With r2SCAN, we obtain for otavite (CdCO3) (R-3c) (at 4.5 GPa) a G_VRH of 38.40 GPa, an isotropic Young's modulus in the Voigt–Reuss–Hill (VRH) scheme of 104.7 GPa, an elastic stiffness c11 of 228.4 GPa, an elastic stiffness c12 of 126.5 GPa and an elastic stiffness c13 of 104.3 GPa.
Calculations on In5NP2As2 (R3m) with PBEsol yield a volume per atom of 24.4 Å^3/atom.
With PET-OMAD-S (machine-learned potential), we obtain for ZnSnSbP (Cc, monoclinic) a volume per atom of 26.1 Å^3/atom.
With r2SCAN, we obtain for MgZnSi2SbP3 (P1) a hole effective mass (harmonic mean over directions) of 0.278 m0 and a mixing enthalpy with respect to I4̄ MgZnSi₂P₄ and I4̄ MgZnSi₂Sb₄ of 38.47 meV atom⁻¹.
Calculations on RbCl2F (P4/mmm) with LDA yield a volume per atom of 24.3 Å^3/atom.
Calculations on Sr2GaO3H (I4mm) with r2SCAN+D3(BJ) yield a CBM effective mass of 0.45 m0.
Calculations on KLiZnSe₂ (I4̄m2, tetragonal) with PBEsol yield an enthalpy of formation of -1.05 eV/atom.
Calculations on MgHf₃N₄ (Pm3̄m, cubic) with PET-MAD-S 1.6 (machine-learned potential) yield a longitudinal acoustic velocity (polycrystalline average) of 6.483 km/s, an isotropic aggregate VS of 3.923 km/s and a Debye temperature from elastic wave velocities of 575.5 K.